Simulation summary

cubic Ca3HgN in Pm-3m; r²SCAN; cell volume per atom: 23.2 Å³/atom